Computed values

Formula	Method	Remark	Energy of the quartet relative to the doublet [kJ/mol]
gaseous Co(EtCp)2	ωB97M-V//ωB97X-D3(BJ)	-	13.8
gaseous Co(C2H5)Cl2I	PW6B95-D3(BJ)//ωB97X-D3(BJ)	spin-contaminated; a ground state's spin is unsure	-12.0